Calculated properties

Calculations on Zn8Se7Te (R3m) with DFT (LDA) (remark: doubtful: it includes the strain energy of another functional's geometry) yield an enthalpy of formation of -0.51 eV per atom.

With HSE06@PBE, we obtain for Al2InGaO6 (P-3m1) (-0.8% biaxial strain in the (0001) plane) a calculated bandgap of 4.19 eV.

Calculations on W4GeC3 (#215) with MACE-MPA-0 (machine-learned potential) yield a lowest optical phonon frequency at Γ (imaginary shown as negative) of 44.69 1/cm.

With DFT-PBE, we obtain for SnSi5C6 (#156) an enthalpy of formation of 0.00 eV per atom.

With DFT-PBEsol, we obtain for V2WTiO8 (#6) a total magnetic moment per atom of 0.27 μB/atom.

Calculations on a free-standing 2D crystal of ordered Sn0.5Ge0.5Se2 (biaxial strain ε∥ = +2.4%) with DFT-PBE yield a CBM depth below vacuum of 5.67 eV.

Calculations on PtPd2NiSi4 (P4mm) (-3.6% biaxial strain in the (001) plane) with PW91 (remark: doubtful: the k-mesh, or the interpolation on it, may be too coarse) yield a N(E) within ~0.2 eV of EF of 0.285 states/eV per atom.

Calculations on ordered WS1.5Se0.5 (#164) (+1.2% (0001) biaxial strain) with PBE+D3(BJ) yield a mean atomic volume of 18.4 Å3/atom.